Simulation summary

An O atom (neighbours Zn at 1.92 Å (which has 4 O), Zn at 1.93 Å (4 O), Zn at 1.95 Å (4 O), Zn at 1.99 Å (4 O)) in a-In-Zn-O (cation ratio In:Zn = 2:1) (quenched structure 3, no defects) was studied in r2SCAN (remark: not checked against measurements; a learned potential made the glass), where its initial-state O 1s binding energy relative to the average for oxygen in the defect-free film equals 0.42 eV.
An O atom (neighbours Zn at 1.90 Å (which has 3 O), In at 2.11 Å (5 O), In at 2.14 Å (6 O), In at 2.46 Å (6 O); 2.28 Å from the defect) at an O vacancy (charge +2; the missing O was bonded to 2 In and 1 Zn; nearest metals In at 2.3 Å, Zn at 2.4 Å, In at 2.6 Å, Zn at 2.9 Å and In at 3.1 Å) in In-Ga-Zn oxide (amorphous, 4:1:1 metal atomic ratio) was studied in r2SCAN (remark: not checked against measurements; a learned potential made the glass; without the cell's charged background, about 0.2 eV higher per unit of positive charge; with the core hole its sign may differ), where its initial-state O 1s binding energy relative to the average for oxygen in the defect-free film equals 0.09 eV and its initial-state O 1s core-level shift (CLS) from the same atom's binding energy in the pristine structure equals 0.71 eV.